zinc-blende CoN, under uniaxial strain of -3.6% in the [111] direction
functional: DFT (PBE)
theoretical electronic band gap: 0.00 eV

rhombohedral LaFeO3, antiferromagnetic order between adjacent (0001) planes
functional: DFT (LDA)
net spin moment: 0.00 μ_B/atom
measured: LaFeO3 (orthorhombic perovskite, Pnma): saturation moment per atom = 0.0088 μB (single crystal, in a saturating field, weak ferromagnetic moment of canted antiferromagnet)